Computed values

[MS2] Cs3KAu4 (Im-3m) (remark: doubtful: the gap is so narrow that the bands may be inverted): hole effective mass mh* harmonically averaged over directions = 0.160 m0
[GGA-PBEsol] CuMgNaF6 (#149): wavenumber of the lowest-lying optical phonon at the Brillouin zone centre (negative if imaginary) = 126.5 cm⁻¹